DFT results

- TiPd8Cu2 in C2/m, No. 12: r2SCAN width of the photon-energy range with hyperbolic dispersion 0.00 eV, interband ε_2 averaged over 800–2500 nm 63
- Ca2PtAu3Ge4 in P-4m2, No. 115: r2SCAN width of the photon-energy range with hyperbolic dispersion 0.00 eV, interband ε_2 averaged over 800–2500 nm 34
- SmAuAl in Pnma: r2SCAN width of the photon-energy range with hyperbolic dispersion 0.00 eV, interband ε_2 averaged over 800–2500 nm 34
- MgCu8Sn3 in P3m1, No. 156: r2SCAN width of the photon-energy range with hyperbolic dispersion 0.00 eV, interband ε_2 averaged over 800–2500 nm 70
- In2Ga3 in R-3m, No. 166: r2SCAN width of the photon-energy range with hyperbolic dispersion 0.00 eV, interband ε_2 averaged over 800–2500 nm 113
- MgIn15Sn4 in P4/mmm, No. 123: r2SCAN width of the photon-energy range with hyperbolic dispersion 0.00 eV, interband ε_2 averaged over 800–2500 nm 76
- Sc2Rh3Ir3 in Pmmm, No. 47: r2SCAN width of the photon-energy range with hyperbolic dispersion 0.00 eV, interband ε_2 averaged over 800–2500 nm 60
- Sr2Mg2Zn in C2/c, No. 15: r2SCAN width of the photon-energy range with hyperbolic dispersion 0.00 eV, interband ε_2 averaged over 800–2500 nm 38